First-principles data

interstitial F at the (112)[1-10] symmetric tilt grain boundary in C11b MoSi2, boundary loaded with 1.22 solute atoms per nm² | RPBE (remark: not checked against measurements) | segregation energy from the same sort of site in bulk MoSi2 (negative if bound) (most stable site) -3.17 eV